{"compound": "ZrTa₂Ga₄", "space_group": "I4/mmm", "method": "r2SCAN meta-GGA", "partial DOS of Zr 4d states at EF per eV and Zr atom": 0.42, "partial DOS of Ta 5d states at EF per eV and Ta atom": 0.33, "partial DOS of Ga 4s states at EF per eV and Ga atom": 0.020, "partial DOS of Ga 4p states at EF per eV and Ga atom": 0.053}
{"compound": "K₂Co₂PdSe₄", "space_group": "Fmmm", "method": "r2SCAN meta-GGA", "nearest-neighbour Co–Se distance [Å]": 2.36, "nearest-neighbour Pd–Se distance [Å]": 2.46, "nearest-neighbour K–Se distance [Å]": 3.49}
{"compound": "PbUCl6", "space_group": "P-31c", "method": "r²SCAN+U", "mean Bader charge on lead atoms [e]": 1.39, "mean Bader charge on uranium atoms [e]": 2.45, "mean Bader charge on chlorine atoms [e]": -0.64}
{"compound": "Mg₃Co₂P₂", "space_group": "Cmcm", "method": "r2SCAN meta-GGA", "imaginary part of the interband dielectric function at 3 eV": 9.2, "imaginary part of the interband dielectric function at 5 eV": 7.2}